DFT results

CaScAu4 in P4/mmm, platinum atom occupying a gold lattice site (Pt_Au) (next to 5 Au, 4 Ca and 1 Sc), 1 in 16 by BEEF-vdW -> density of states N(E) averaged over approximately E_F ± 0.4 eV 0.479 states/eV per atom
BaH4O2Br2 in C2/c, neutral oxygen vacancy defect (v_O), 36-atom cell, from the pure elements by HSE -> formation enthalpy 3.5 eV
HfS2Cl2 in C2/m by HSE06+D3 -> lattice parameter along the a axis 6.348 Å, b-axis length 11.74 Å, unit-cell parameter c 6.807 Å, ρ_calc 4.408 g/cm^3, mean nearest-neighbor separation 2.334 Å, angle β between the conventional lattice vectors a and c 111.4 °
Ti3V2C5, (010) surface slab, about 8 Å thick, with Zr for the outermost Ti by HSE -> density of states N(E) averaged over approximately E_F ± 0.2 eV 0.169 states/eV per atom
Ba6PtAu2Zn in R3, neutral gold vacancy defect (v_Au) (next to 6 Ba and 1 Pt), 30-atom cell, from the pure elements by r²SCAN -> formation enthalpy 1.4 eV
SrCF in C2/m by HSEsol -> m_e* 0.82 m₀
Mg4In2N in I4_1/amd, (1 1 0) slab, 7.7 Å film by HSE -> work function 3.6 eV
MoVSeTe3 in C2/m by LDA (remark: doubtful: it includes the strain energy of another functional's geometry) -> E_f -0.3 eV per atom
Mn7As3P in Amm2 by PET-OMat-S (machine-learned potential) -> shear modulus (VRH average) 46.52 GPa, aggregate Young's modulus Y (VRH) 122.5 GPa, highest Γ-point phonon frequency of the simulation cell 404.3 cm-1, mixing energy relative to Mn7P4 and Mn7As4 in the P-6m2 structure 18.2 meV atom⁻¹, isotropic Poisson ratio (VRH) 0.317, longitudinal wave velocity of the polycrystalline aggregate 4.922 km s⁻¹
Hf2PtAl2 in P4/mbm, neutral native platinum interstitial (Pt_i), 40-atom cell by optB86b-vdW -> density of states N(E) averaged over approximately E_F ± 0.4 eV 0.357 states/eV per atom
Mo2C in Pnnm, (0 1 0) slab, 5.2 Å film by HISS+SOC -> work function 3.6 eV; vs experiment: Mo2C (phase not stated): work function = 4.74 eV
FrNiBr3 in P6_3/mmc, neutral antisite bromine on the nickel sublattice (Br_Ni), 30-atom cell, from the pure elements by GGA-PBEsol (remark: doubtful) -> formation enthalpy 3.0 eV